Bi$_{2}$CuMn$_{2}$ (P-6m2)
functional: r2SCAN meta-GGA
ρ: 9.20 g/cc
E$_{coh}$: 2.84 eV per atom
electronic density of states at the Fermi level N(E$_{F}$): 0.439 per eV per atom

Li$_{3}$OF (R-3m)
functional: r2SCAN meta-GGA
enthalpy of formation: -2.42 eV per atom

MnTa$_{4}$B$_{5}$ (Cmcm), compare: mixture
functional: RPBE
V$_{0}$ (RPBE): 11.00 A^3/atom
RPBE enthalpy of formation ΔH$_{f}$ at 0 K: -0.720 eV per atom
RPBE max. site moment: 2.02 μ_B

Ag$_{3}$SbTe$_{3}$ (R3c)
functional: r2SCAN+rVV10
ρ: 6.89 g/cc
formation energy with respect to competing phases: 52 meV atom⁻¹
E$_{coh}$: 2.88 eV per atom